First-principles data

| Compound | Space group | System | Theory | Remark | Energy of substitution [eV] |
|---|---|---|---|---|---|
| ordered Ge$_{0.25}$Si$_{0.75}$ | P$\bar{4}$m2, no. 115 | P atom occupying a Ge lattice site, on 1 of 8 sublattice sites | PBEsol | - | 0.1 |
| Nb$_{4}$VC$_{2}$N$_{3}$ | P$\bar{6}$m2, no. 187 | Mn atom occupying a vanadium lattice site, on 1 of 4 sublattice sites | SevenNet-0 (machine-learned potential) | - | 1.2 |
| CdTe | C2 | Bi substituting for Cd (site 2 of 2), under -1.5% of biaxial strain in the (10-10) plane, 1 in 12 | PBE | - | 1.2 |
| Zr$_{3}$ScN$_{4}$ | Pm$\bar{3}$m, no. 221 | B atom occupying a N lattice site (next to 2 Sc and 4 Zr), on 1 of 16 sublattice sites | PBE | - | 2.8 |
| SrCuSb | P6$_{3}$/mmc, no. 194 | Ge atom occupying a Sb lattice site, on 1 of 8 sublattice sites | r2SCAN | doubtful | 1.0 |
| W4Ge3Si5 | Cm | Zr substituting for W (site 2 of 4), 1 in 12 | PBEsol | - | -0.7 |
| In3AsSb2 | Cm | Se substituting for As, 1 in 5 | revPBE | doubtful | -0.5 |
| aktashite (Cu$_{6}$Hg$_{3}$As$_{4}$S$_{12}$) | - | P atom occupying a S lattice site (site 4 of 4), on 1 of 12 sublattice sites | PBEsol | - | 0.8 |
| cubic Laves phase ZrNi$_{2}$ | - | Ag atom occupying a Ni lattice site, on 1 of 16 sublattice sites | PET-OMat-S (machine-learned potential) | - | 1.4 |
| InGa$_{2}$Al$_{2}$As$_{5}$ | Cm, no. 8 | Mg atom occupying a Ga lattice site (site 1 of 2), on 1 of 6 sublattice sites | RPBE+D3 | doubtful: it includes the strain energy of another functional's geometry | 0.1 |
| Cd$_{2}$GaTaP$_{4}$ | Pmm2, no. 25 | Ge atom occupying a P lattice site (next to 2 Cd and 2 Ta), on 1 of 16 sublattice sites | optB88-vdW | doubtful: it includes the strain energy of another functional's geometry | 1.8 |
| C-type lanthanum(III) oxide | - | Y atom occupying a La lattice site (site 2 of 2), on 1 of 16 sublattice sites | r2SCAN | - | -0.3 |